Compound  System  Theory  Remark  Isotropic ²⁷Al hyperfine coupling a [MHz]  Axial ²⁷Al hyperfine coupling b (A∥ = a + 2b) [MHz]
sapphire (aluminum(III) oxide)  Al monovacancy, charge -2, spin 1/2, about C1 symmetry, nucleus: Al with 6 O at 1.86 to 1.94 Å, 1.89 Å from the atom with the most spin  r²SCAN on HSE06 geometries  the isotropic part lacks core polarization  -18.8  0.87